First-principles data

N$_4$Na$_2$SrTh$_2$ (space group R$\bar{3}$m) by r2SCAN+rVV10 => mass per unit volume 7.19 g/cm^3, decomposition energy (negative if stable) 31 meV atom⁻¹, cohesive energy per atom 5.20 eV atom⁻¹
HO$_3$PSn (space group C2/m) by r2SCAN => mass per unit volume 3.34 g/cm^3, decomposition energy (negative if stable) 20 meV atom⁻¹, cohesive energy per atom 4.53 eV atom⁻¹
AgCa$_2$N (space group Cmcm) by r2SCAN => mass per unit volume 4.16 g/cm^3, decomposition energy (negative if stable) -4 meV atom⁻¹, cohesive energy per atom 3.66 eV atom⁻¹, Fermi-level density of states 0.12 per eV per atom
Mo$_2$N$_6$Pd$_2$V$_5$ (space group P3m1) by r2SCAN+rVV10 => mass per unit volume 8.28 g/cm^3, decomposition energy (negative if stable) 25 meV atom⁻¹, cohesive energy per atom 5.99 eV atom⁻¹, Fermi-level density of states 0.37 per eV per atom
Na2SnGeP2 (space group Pm) by r2SCAN+rVV10 => mass per unit volume 3.54 g/cm^3, cohesive energy per atom 3.17 eV atom⁻¹
AuAlTe2 (space group Ibam) by r2SCAN+rVV10 => mass per unit volume 6.76 g/cm^3, decomposition energy (negative if stable) 3 meV atom⁻¹, cohesive energy per atom 3.46 eV atom⁻¹
O$_3$SnZr (space group P2$_1$/c) by r2SCAN => mass per unit volume 5.99 g/cm^3, cohesive energy per atom 6.26 eV atom⁻¹
Au$_2$NiZr (space group Pmmn) by r2SCAN => mass per unit volume 13.72 g/cm^3, cohesive energy per atom 4.75 eV atom⁻¹, Fermi-level density of states 0.452 per eV per atom
Li$_2$O$_{13}$Si$_6$ (space group P$\bar{1}$) by r2SCAN => mass per unit volume 2.42 g/cm^3, cohesive energy per atom 6.16 eV atom⁻¹
Al$_4$Na$_2$TaTi (space group P4/mmm) by r2SCAN => mass per unit volume 4.22 g/cm^3, decomposition energy (negative if stable) 250 meV atom⁻¹, cohesive energy per atom 3.70 eV atom⁻¹, Fermi-level density of states 0.65 per eV per atom
N$_{36}$Na$_{11}$Zr$_{24}$ (space group Cm) by r2SCAN => mass per unit volume 5.10 g/cm^3, decomposition energy (negative if stable) 71 meV atom⁻¹, cohesive energy per atom 6.05 eV atom⁻¹, Fermi-level density of states 0.20 per eV per atom
Hf3MoN6 (space group Ia-3) by r2SCAN => mass per unit volume 9.76 g/cm^3, decomposition energy (negative if stable) 84 meV atom⁻¹, cohesive energy per atom 6.70 eV atom⁻¹
Bi$_2$Pd$_2$RuZr$_2$ (space group I4/mmm) by r2SCAN => mass per unit volume 10.03 g/cm^3, decomposition energy (negative if stable) 125 meV atom⁻¹, cohesive energy per atom 4.85 eV atom⁻¹, Fermi-level density of states 0.45 per eV per atom
UV30C30H (space group R-3) by r2SCAN => mass per unit volume 6.24 g/cm^3, decomposition energy (negative if stable) 90 meV atom⁻¹, cohesive energy per atom 6.59 eV atom⁻¹, Fermi-level density of states 0.58 per eV per atom
GaHf$_2$N (space group P6$_3$/mmc) by r2SCAN => mass per unit volume 11.90 g/cm^3, decomposition energy (negative if stable) 46 meV atom⁻¹, cohesive energy per atom 6.30 eV atom⁻¹, Fermi-level density of states 0.29 per eV per atom
Ge$_2$MgRh$_2$ (space group P$\bar{3}$m1) by HSE06 => mass per unit volume 7.82 g/cm^3, decomposition energy (negative if stable) 119 meV atom⁻¹